Calculated properties

Q: What does r²SCAN give for the fcc Ir(111)/TiN(111)/fcc Ir(111) junction with 7 atomic layers of N-terminated rock-salt TiN (listed from the bottom up, matched at 16:13:16 surface cells, strained by up to 0.5%, each crystal's close-packed rows turned from the last one's by 14° then 14°, the two leads twinned) (remark: an idealized interface; a lower structure may exist)?
A: The net Bader charge per area of the lower Ir is 3.3 e/nm², the net Bader charge per area of the TiN is -6.5 e/nm² and the net Bader charge per area of the upper Ir is 3.2 e/nm².